DFT results

When an O atom (bonded to 1 In, 1 Ga and 2 Zn; to 1 In, 1 Ga and 1 Zn without the defect; 3.55 Å from the defect) at an O vacancy with one H 3.5 Å away (charge -1; as H on metal; the missing O was bonded to 2 In and 1 Ga; the metals nearest to the vacant site are In at 1.7 Å, In at 1.8 Å, In at 2.1 Å, In at 3.0 Å and In at 3.6 Å) in amorphous mixed oxide of indium, gallium and zinc in the atomic proportions 4:1:1 is calculated with LAK on r2SCAN geometries (remark: such values missed their lab check; a learned potential made the glass; it may ionize in a larger cell; metals trap two of the electrons, and in HSE06 such forms are almost never as stable as charge +1), the quadrupole coupling C_Q of ¹⁷O is 2.55 MHz.
We ran r²SCAN on one oxygen atom introduced into the amorphous Ta50N32O18 structure (mean of the per-cell values) (remark: not checked against measurements; the glass itself settled at a site, which makes this unsure; a most stable site has a host atom moved to another place, and a lower one may have been missed; the chain of hops may not join up in DFT; exchange with the host's own atoms wasn't searched, and may be easier; a learned potential made the glass) and found that its zero-point correction to the activation energy of diffusion is -0.02 eV.